Calculated properties

Compound, Symmetry, Case, Theory, Remark, Result, experiment
C2 La1 Na1 O6, Pmc2₁, (001) facet, r2SCAN, -, E_surf 0.60 J/m², -
Sc4As3Se, Cmmm, (010) surface, RPBE, -, Ead of N using RPBE 0.79 eV, -
SrBiO3, P21/c, -, r2SCAN, -, surface oxygen vacancy formation energy 0.67 eV, -
EuBe2N2, I4/mcm, -, r2SCAN+rVV10, the magnetic order is undecided, maximum magnetic moment on an individual atom 6.73 μB; saturation magnetization 1.45 T; absolute spin polarisation at the Fermi level 96 %; energy gain of the FM state over the most stable alternative spin configuration 1 meV per magnetic atom, -
Be1 Ca3 Co16 O32, P1, -, r2SCAN+U, -, maximum magnetic moment on an individual atom 1.05 μB; saturation magnetization 0.00 T; energy gain of the FM state over the most stable alternative spin configuration -14 meV per magnetic atom, -
As16 In15 Zr1, I-42m, -, r2SCAN+rVV10, -, shear modulus 21 GPa; Young's modulus of elasticity 56 GPa, -
chalcopyrite CuGaS2, I-42d, -, r2SCAN, -, r2SCAN high-frequency relative permittivity 7.28, electronic permittivity 6.15 (298 K)
Cu1 Hf1 S3 Tl1, Cmcm, -, r2SCAN+rVV10, -, E_form of the lowest-energy stoichiometric antisite pair 2.28 eV, -
heideite (FeTi₂S₄), -, -, r2SCAN, -, shear modulus 51 GPa; Young's modulus of elasticity 123 GPa, -
Cd1 Cu2 Ge1 Se1 Te3, Cm, -, HSE06+D3, -, magnetization M 0.00 μ_B/atom, -
HgZn2Se3, Cc, Li on Zn's site, "the study of a defect (r2SCAN+rVV10, against HSE06's band edges)", -, "energy of formation of the defect with the Fermi energy at the gap centre, in the growth limit that favours it 0.16 eV", -
Cd1 Cs2 Te2, Ibam, -, r2SCAN, -, r2SCAN high-frequency relative permittivity 4.39, -